Calculated properties

Formula & System & Functional & Remark & Result \\
\hline
rupture of the Si–N linkage of Si(NH$_{2}$)$_{3}$–NH$_{2}$ (a molecular model of silicon nitride) by H$_{3}$PO$_{4}$ and H$_{3}$O⁺ acting together in water & reactants plus 3 explicit H2O, preformed etchant complex conc. 1 M, associative mechanism & ωB97M-V/SMD//B3LYP-D4 & this method missed its lab check & free energy of the Si–O bond-forming transition state TS3 relative to the isolated reactants at 25 °C -94.0 kJ/mol; relative Gibbs energy of intermediate 4 (adduct, 25 °C, separated reactants taken as zero) -142.5 kJ/mol; free energy of intermediate 5 (adduct) at 25 °C with respect to the separated reactants -138.6 kJ/mol; Gibbs free energy of intermediate 6 (adduct) relative to the separated reactants at 25 °C -195.8 kJ/mol; relative free energy ΔG of the Si–N bond-breaking transition state TS5 at 25 °C (separated reactants taken as zero) -130.5 kJ/mol; G(product complex) − G(separated reactants) at 25 °C -194.5 kJ/mol \\
Si–N bond cleavage by aqueous OH⁻ in the silicon nitride cluster model Si(NHSiH$_{3}$)$_{2}$(OH)-NHSiH$_{3}$ & 3 additional explicit H₂O, etchant at 1 mol L⁻¹, associative reaction path & r2SCAN-D4/SMD//B3LYP-D4 & this method missed its lab check; in ωB97M-V/SMD it lies below a neighboring minimum, so is no barrier from that side & relative Gibbs energy of TS3 (Si-N scission, 25 °C, separated reactants = 0) 38.5 kJ/mol \\
wet-etch step in which aqueous F⁻ breaks the Ge-Si bond of the SiGe cluster model GeH$_{2}$(OH)-SiH$_{3}$ & 3 additional explicit H₂O, etchant at 1 mol L⁻¹, associative reaction path & PBE0-D3(BJ)/SMD//B3LYP-D4 & this method missed its lab check; no saddle was found, so a constrained structure stands in for it; in ωB97M-V/SMD it lies below a neighboring minimum, so is no barrier from that side & free energy of the Ge–O bond-forming transition state TS3 relative to the isolated reactants at 25 °C 130.3 kJ/mol \\
cleavage of the Si–O bond by HF in water for the Si(OSiH$_{3}$)(OH)$_{2}$-OH cluster model of SiO$_{2}$ & 3 additional explicit H₂O, etchant at 1 mol L⁻¹, associative reaction path & r2SCAN-D4/SMD//B3LYP-D4 & this method missed its lab check & relative Gibbs energy of TS3 (Si-O scission, 25 °C, separated reactants = 0) 29.1 kJ/mol; G(product complex) − G(separated reactants) at 25 °C -8.7 kJ/mol \\
the aqueous cleavage of the Si-N bond of Si(OH)3-NHBH2 (a cluster model of SiBN) by HF with H3O⁺ & 3 further explicit waters, etchant at 1 mol/L, its parts already together, associative path & LC-ωPBE-D3(BJ)/SMD//B3LYP-D4 & this method missed its lab check; in ωB97M-V/SMD it lies below a neighboring minimum, so is no barrier from that side & G(TS3, H transfer) − G(isolated reactants) at 25 °C 52.3 kJ/mol; fourth transition-state free energy with respect to infinitely separated reactants (silicon–nitrogen bond cleavage, 25 °C) 21.8 kJ/mol \\
aqueous-phase Ge-O bond scission by HF in the SiGe oxide model cluster Ge(OH)$_{2}$F-OSiH$_{3}$ & 3 additional explicit H₂O, etchant at 1 mol L⁻¹, associative reaction path & ωB97M-V/C-PCM//B3LYP-D4 & this method missed its lab check; in ωB97M-V/SMD it lies below a neighboring minimum, so is no barrier from that side & Gibbs free energy change at 25 °C from the separated reactants to the third transition state (2 H transfers) 30.6 kJ/mol; ΔG(TS4) vs. separated reactants (H transfer, 25 °C) 23.8 kJ/mol \\
H$_{3}$PO$_{4}$-promoted aqueous-phase hydrolysis of the Si-O linkage in the Si(OH)F$_{2}$-OSiH$_{3}$ cluster representing SiO$_{2}$ & 3 additional explicit H₂O, etchant at 1 mol L⁻¹, associative reaction path & ωB97M-V/C-PCM//B3LYP-D4 & this method missed its lab check; in ωB97M-V/SMD it lies below a neighboring minimum, so is no barrier from that side & G(TS3, H transfer) − G(isolated reactants) at 25 °C 37.9 kJ/mol \\
the aqueous cleavage of the Si-N bond of Si(OH)3-NH2 (a cluster model of silicon nitride) by OH⁻ with N(CH3)4⁺ & 3 further explicit waters, etchant at 1 mol/L, its parts already together, associative path & r2SCAN-D4/SMD//B3LYP-D4 & this method missed its lab check; in ωB97M-V/SMD it lies below a neighboring minimum, so is no barrier from that side & G(TS3, H transfer) − G(isolated reactants) at 25 °C -14.1 kJ/mol; fourth transition-state free energy with respect to infinitely separated reactants (silicon–nitrogen bond cleavage, 25 °C) -13.0 kJ/mol \\
cleavage of the Si–O bond by HF in water for the Si(OSiH$_{3}$)(OH)$_{2}$-OSiH$_{3}$ cluster model of SiO$_{2}$ & 1 further explicit water, etchant at 1 mol/L, associative path & DLPNO-CCSD(T)/CBS//B3LYP-D4 plus ωB97M-V/SMD solvation & this method missed its lab check; in ωB97M-V/SMD it lies below a neighboring minimum, so is no barrier from that side & relative Gibbs energy of TS3 (Si-O scission, 25 °C, separated reactants = 0) 41.1 kJ/mol \\
Ga–P bond-breaking reaction of the GaP model cluster Ga(OH)$_{2}$(H$_{2}$O)-PH$_{2}$ with AcOH in water & plus 3 explicit H2O, etchant conc. 1 M, route beginning with attachment of the incoming group to the metal & ωB97M-V/SMD//B3LYP-D4 & this method missed its lab check; in ωB97M-V/SMD it lies below a neighboring minimum, so is no barrier from that side; includes the metal's uptake of water; the metal may hold too few waters & relative Gibbs energy of TS3 (Ga-P scission, 25 °C, separated reactants = 0) -5.7 kJ/mol \\
the aqueous cleavage of the Ga-N bond of Ga(OH)2(H2O)-NHGa(OH)2(H2O) (a cluster model of GaN) by two HF & 3 further explicit waters, etchant at 1 mol/L, its parts already together, a path on which the metal first binds the new group & r2SCAN-D4/SMD//B3LYP-D4 & this method missed its lab check; no saddle was found, so a constrained structure stands in for it; includes the metal's uptake of water; the metal may hold too few waters; forms with a further bridge, which can be much lower, were left out & Gibbs energy of the third activated complex (breaking of the Ga-N bond and transfer of H) minus that of the separated reactants at 25 °C 0.1 kJ/mol \\
the aqueous cleavage of the Si-O bond of SiF3-OSO2OH (a cluster model of SiO2 in sulfuric acid) by F⁻ & 3 further explicit waters, etchant at 1 mol/L, associative path & PBE0-D3(BJ)/SMD//B3LYP-D4 & this method missed its lab check; in ωB97M-V/SMD it lies below a neighboring minimum, so is no barrier from that side & Gibbs free energy change at 25 °C from the separated reactants to the third transition state (2 H transfers) -109.7 kJ/mol \\
water-induced Si–N bond scission in aqueous Si(CH$_{3}$)(NH$_{2}$)$_{2}$-NHSiH$_{3}$ (a molecular model of SiCN) & in neat water with 3 additional explicit waters, associative route & PBE0-D3(BJ)/SMD//B3LYP-D4 & this method missed its lab check; in ωB97M-V/SMD it lies below a neighboring minimum, so is no barrier from that side & G(TS3, H transfer) − G(isolated reactants) at 25 °C 22.3 kJ/mol \\
Zr–N bond scission in Zr(OH)$_{3}$-NHZr(OH)$_{3}$ (oxidized Zr nitride surface cluster) by aqueous H$_{2}$O$_{2}$ with retention of the O–O bond & plus 3 explicit H2O, etchant conc. 1 M, route beginning with attachment of the incoming group to the metal & r2SCAN-D4/SMD//B3LYP-D4 & this method missed its lab check; in ωB97M-V/SMD it lies below a neighboring minimum, so is no barrier from that side; includes the metal's uptake of water; the metal may hold too few waters; forms with a further bridge, which can be much lower, were left out & TS3 free energy relative to the reactants at infinite separation (Zr-O bond-forming step with H transfer, T = 25 °C) -167.0 kJ/mol \\
the aqueous cleavage of the Ga-P bond of Ga(OH)2(H2O)-PH2 (a cluster model of GaP) by H3PO4 & 3 further explicit waters, etchant at 1 mol/L, a path on which the metal first binds the new group & LC-ωPBE-D3(BJ)/SMD//B3LYP-D4 & this method missed its lab check; in ωB97M-V/SMD it lies below a neighboring minimum, so is no barrier from that side; includes the metal's uptake of water; the metal may hold too few waters & relative Gibbs energy of TS3 (Ga-P scission, 25 °C, separated reactants = 0) -28.6 kJ/mol \\
the aqueous cleavage of the Si-O bond of SiF2-O in the ring SiF2O(SiH2O)4 (a cluster model of SiO2) by HF2⁻ & 3 further explicit waters, etchant at 1 mol/L, associative path & ωB97M-V/C-PCM//B3LYP-D4 & this method missed its lab check; in ωB97M-V/SMD it lies below a neighboring minimum, so is no barrier from that side & G(TS3, H transfer) − G(isolated reactants) at 25 °C -9.1 kJ/mol \\
SiH$_{2}$(GeH$_{3}$)-GeH$_{3}$ + HF$_{2}$⁻ + NH$_{4}$⁺ reaction (aqueous, Si-Ge cleavage, SiGe cluster model) & reactants plus 3 explicit H2O, preformed etchant complex conc. 1 M, associative mechanism & LC-ωPBE-D3(BJ)/SMD//B3LYP-D4 & this method missed its lab check; no saddle was found, so a constrained structure stands in for it & TS3 free energy relative to the reactants at infinite separation (Si-F bond-forming step with H transfer, T = 25 °C) 107.0 kJ/mol \\
cleavage of the Ga–P bond by HCl in water for the Ga(OH)$_{2}$(H$_{2}$O)-PH$_{2}$ cluster model of GaP & 3 extra explicit H2O, [preassociated etchant] = 1 M, via initial coordination of the entering group to the metal & PBE0-D3(BJ)/SMD//B3LYP-D4 & this method missed its lab check; in ωB97M-V/SMD it lies below a neighboring minimum, so is no barrier from that side; includes the metal's uptake of water; the metal may hold too few waters & relative Gibbs energy of TS3 (Ga-P scission, 25 °C, separated reactants = 0) -29.1 kJ/mol \\
cleavage of the Si–O bond by NH$_{3}$ in water for the SiF$_{3}$-OSi(OH)$_{3}$ cluster model of SiO$_{2}$ & 3 additional explicit H₂O, etchant at 1 mol L⁻¹, associative reaction path & ωB97M-V/C-PCM//B3LYP-D4 & this method missed its lab check; in ωB97M-V/SMD it lies below a neighboring minimum, so is no barrier from that side & Gibbs free energy change at 25 °C from the separated reactants to the third transition state (2 H transfers) 19.0 kJ/mol; ΔG(TS4) vs. separated reactants (H transfer, 25 °C) 12.8 kJ/mol \\
the aqueous cleavage of the Si-N bond of Si(NHSiH3)2(OH)-NHSiH3 (a cluster model of silicon nitride) by NH2OH (by its O) & 3 further explicit waters, etchant at 1 mol/L, associative path & ωB97M-V/C-PCM//B3LYP-D4 & this method missed its lab check & relative Gibbs energy of TS3 (Si-N scission, 25 °C, separated reactants = 0) 45.8 kJ/mol; G(product complex) − G(separated reactants) at 25 °C 4.7 kJ/mol \\
Si–Si scission by aqueous N(CH$_{3}$)$_{4}$⁺/OH⁻ in SiH$_{2}$(SiH$_{3}$)-SiH$_{3}$ (Si cluster model) & reactants plus 3 explicit H2O, preformed etchant complex conc. 1 M, associative mechanism & PBE0-D3(BJ)/SMD//B3LYP-D4 & this method missed its lab check; in ωB97M-V/SMD it lies below a neighboring minimum, so is no barrier from that side & G(TS3, H transfer) − G(isolated reactants) at 25 °C 30.5 kJ/mol \\
reaction of HF with the arsenic-doped oxide model cluster SiF$_{3}$-OAs(OH)$_{2}$ in water that breaks the Si–O bond & 3 additional explicit H₂O, etchant at 1 mol L⁻¹, associative reaction path & ωB97M-V/SMD//B3LYP-D4 & this method missed its lab check; in ωB97M-V/SMD it lies below a neighboring minimum, so is no barrier from that side & G(TS3, H transfer) − G(isolated reactants) at 25 °C 1.6 kJ/mol; ΔG(TS4) vs. separated reactants (H transfer, 25 °C) 2.8 kJ/mol \\
reaction GeH(GeH$_{3}$)F-GeH$_{3}$ + H2O (Ge-Ge cleavage, aqueous, Ge cluster model) & in neat water with 3 additional explicit waters, associative route & LC-ωPBE-D3(BJ)/SMD//B3LYP-D4 & this method missed its lab check; in ωB97M-V/SMD it lies below a neighboring minimum, so is no barrier from that side & G(TS3, H transfer) − G(isolated reactants) at 25 °C 141.8 kJ/mol \\
wet-etch reaction in which HF in water breaks the Si-Si bond of silicon modeled as a Si(SiH$_{3}$)F$_{2}$-SiH$_{3}$ cluster & 6 additional explicit H₂O, etchant at 1 mol L⁻¹, associative reaction path & LC-ωPBE-D3(BJ)/SMD//B3LYP-D4 & this method missed its lab check; in ωB97M-V/SMD it lies below a neighboring minimum, so is no barrier from that side & Gibbs free energy change at 25 °C from the separated reactants to the third transition state (2 H transfers) 76.4 kJ/mol \\